[r²SCAN+rVV10] Pb(111) on VN(110) (rock salt structure): work of separation = 1.56 J m⁻², work of adhesion (capped at twice the metal surface energy) = 0.931 J m⁻², contact angle = 0 degrees, interfacial separation = 2.33 Å